NaLi₂Ru₆O₁₂ [P-6, #174], (10-10) facet, O-terminated, with O and Ru beneath and, on the other side, O-terminated, with O and Li beneath by r²SCAN -> average surface energy 1.29 J/m², mean direction-averaged surface stress (tensile positive) 0.5 N/m
YCo₂In [Pmma, #51], (100) facet, Co-terminated, with YCoIn beneath by r²SCAN -> work function φ 4.02 eV
ordered AgBSe₁.₅S₀.₅ [C2, #5], (001) facet, terminated by a half-occupied layer of S, with B beneath by r²SCAN -> displacement of surface sulfur atoms away from the middle of the slab 0.06 angstrom
TiO₂, boron diffusing interstitially, rutile, triply positive by RPA+ on HSE06's orbitals (remark: this method missed its lab check) -> ΔE_m ([0 0 1] direction) 0.73 eV
α-quartz SiO2 [P3221], Mg on Si's site next to P on Si's site by r²SCAN (remark: the host may rearrange around Mg_Si–P_Si(+2); the host may rearrange around Mg_Si–P_Si(+1)) -> (2+/+) defect level above the top of the valence band -0.54 eV
ScAlTeO₆ [P-31c, #163], Sb_{Te} by r2SCAN with HSE06 band edges (remark: further charges may be stable) -> ZPL energy for electron capture by the 0 charge state 3.96 eV, lattice reorganization energy λ (e⁻ capture, initial q = 0) 1.26 eV, average phonon energy ⟨ħω⟩ for electron trapping at a defect of charge 0 60 meV, lower bound to the Huang-Rhys S factor for electron capture at a centre in charge state 0 21.2, classical energy barrier to non-radiative electron capture by the defect in charge state 0 1.44 eV, free-to-bound emission peak (radiative electron capture, initial q = 0) 2.69 eV
K₂AgAs₃Se₆ [P2₁/c, #14], V_{Ag} by r2SCAN+rVV10 with HSE06 band edges (remark: further charges may be stable) -> ZPL energy for electron capture by the 0 charge state 1.62 eV, lattice reorganization energy λ (e⁻ capture, initial q = 0) 0.54 eV, average phonon energy ⟨ħω⟩ for electron trapping at a defect of charge 0 15 meV, lower bound to the Huang-Rhys S factor for electron capture at a centre in charge state 0 35.3, classical energy barrier to non-radiative electron capture by the defect in charge state 0 0.54 eV, free-to-bound emission peak (radiative electron capture, initial q = 0) 1.08 eV
Ba₂Ir₃O₉ [I23, #197], (111) facet, terminated by 3 O (out of BaO₃), with 3 O beneath and, on the other side, terminated by Ba (out of BaO₃), with 3 O beneath by r²SCAN -> average surface energy 1.21 J/m², mean direction-averaged surface stress (tensile positive) 0.3 N/m